{"compound": "Gd3W2P3N12", "space_group": "Ia-3d", "method": "r2SCAN", "formation energy from the elements [eV per atom]": -1.04}
{"compound": "LuS2", "space_group": "P-1", "method": "r2SCAN", "formation energy from the elements [eV per atom]": -1.90}
{"compound": "ordered Hf0.5Zr0.5O2", "space_group": "Pc", "method": "HSE06", "net spin moment [Bohr magnetons per atom]": 0.00}
{"compound": "IrSiSe", "space_group": "P21/c", "method": "r2SCAN", "cell volume per atom [Å3/atom]": 17.4}
{"compound": "Cs2RbBiTe3", "space_group": "P213", "system": "temperature: 300, mass of: Rb, mass: 132.9", "method": "Boltzmann equation in r²SCAN+rVV10, with Rb's mass set to 132.9", "share of κ_lat due to interband phonon tunnelling at room temperature (r2SCAN, Boltzmann equation, mass substitution on one element) [%]": 60.83, "r2SCAN BTE 4ph share of heat-carrying phonon scattering at room temperature with mass substitution on one element [%]": 15.3, "mean free path Λ50 at which the normalized cumulative κ_lat reaches 0.5 (r²SCAN BTE, one element's mass modified, T = 300 K) [nm]": 5.3, "r2SCAN phonon thermal conductivity in the a direction at room temperature from Boltzmann transport theory with one element's mass artificially altered [W/m-K]": 0.15, "b-axis lattice thermal conductivity at room temperature (BTE, r2SCAN) with the atomic mass of one element changed [W/m-K]": 0.15, "κph ∥ c (300 K, phonon BTE, DFT-r2SCAN, modified mass for one element) [W/m-K]": 0.15}
{"compound": "Na2Ba4Sn7Sb2O24", "space_group": "P-1", "method": "r2SCAN", "bulk modulus K [GPa]": 89}
{"compound": "KBaBiUO7", "space_group": "Imma", "system": "temperature: 900, bands: hse06, carriers: electrons, doping: 19", "method": "perturbation theory (r²SCAN)", "optical dielectric constant (AMSET input)": 4.6}
{"compound": "AgScS2", "space_group": "R-3m", "system": "(10-14) slab", "method": "r2SCAN", "ionization potential [eV]": 5.37}
{"compound": "NiHf2S4", "space_group": "Cm", "method": "r2SCAN", "calculated Eg (direct) [eV]": 0.30}
{"compound": "BePtS", "space_group": "Pca21", "method": "HSE06", "cell volume per atom [Å3/atom]": 19.0}
{"compound": "Cd4Sb3As", "space_group": "P21", "method": "HSE06", "calculated bandgap [eV]": 0.42}
{"compound": "DyMgB4", "space_group": "Cmmm", "system": "(131) slab", "method": "r2SCAN", "γ_surf [J m-2]": 1.93}
{"compound": "RuO2", "space_group": "Pa-3", "system": "(111) slab", "method": "r2SCAN", "γ_surf [J m-2]": 1.46}
{"compound": "TiNbO4", "space_group": "I41md", "method": "r2SCAN", "shear modulus [GPa]": 99, "modulus of elasticity [GPa]": 259}
{"compound": "CaTi2O5", "space_group": "Cmcm", "system": "(021) slab", "method": "r2SCAN", "γ_surf [J m-2]": 0.89}
{"compound": "AcAlO3", "space_group": "Pm-3m", "method": "r²SCAN, harmonic", "frequency of the lowest-lying optic mode at the Brillouin-zone centre (r²SCAN, imaginary taken as negative) [cm⁻¹]": 179, "highest optical phonon frequency at the Gamma point calculated with r2SCAN without LO/TO splitting [cm⁻¹]": 591, "lowest phonon frequency at cell-doubling wave vectors from r2SCAN (negative values denote imaginary modes) [cm⁻¹]": 84, "wavenumber of the largest imaginary mode at the r²SCAN level (written as negative, 0 if absent) [cm⁻¹]": 0, "highest phonon frequency calculated with r2SCAN [cm⁻¹]": 727, "r2SCAN phonon frequency averaged over all modes [cm⁻¹]": 359}
{"compound": "MoON", "space_group": "P-6m2", "method": "r2SCAN", "cell volume per atom [Å3/atom]": 12.4}
{"compound": "MgZn4InAlO8", "space_group": "P21/c", "method": "r2SCAN", "remark": "or more", "maximum eigenvalue of the hole effective-mass tensor [m0]": 50}
{"compound": "pyrochlore-type In2Si2O7", "system": "wavelength: 248, thickness: 2000, diameter: 80, bias: 5, gap: HSE06, bands: semilocal", "method": "a photodiode's simulation (drift-diffusion, with HSE06's gap and AMSET on r²SCAN's bands)", "photodiode cut-off frequency [GHz]": 5.09, "photodiode quantum efficiency (QE) at 248 nm [%]": 100, "efficiency-bandwidth product [GHz]": 5.09, "saturation photocurrent density [A/cm²]": 725.1}
{"compound": "KTe2", "space_group": "Immm", "method": "r²SCAN+rVV10", "net spin moment [Bohr magnetons per atom]": 0.00}
{"compound": "Pt5SiSb", "space_group": "P4/mmm", "system": "(001) slab", "method": "r2SCAN", "work function φ [eV]": 4.63}
{"compound": "Na3TaNb2O6", "space_group": "P-6m2", "method": "r2SCAN", "volumetric mass density [g/cm3]": 6.76, "energy relative to competing phases [meV atom⁻¹]": 11, "cohesive energy [eV per atom]": 5.88}
{"compound": "WMo2Re", "space_group": "Fm-3m", "system": "(110) surface", "method": "r2SCAN", "work function φ [eV]": 4.74}
{"compound": "Mg2CdZnSi3As6S", "space_group": "P1", "method": "r²SCANh", "low-frequency dielectric constant": 10.6}